DFT results

Task: estimate the r²SCAN result for YNi5 [P6/mmm] (face: (0 0 1), rich: Ni).
Answer: surface energy of the most stable (001) termination in the Ni-rich limit 1.85 J/m² and Φ of the (001) surface (lowest-energy termination, Ni-rich limit) 2.38 eV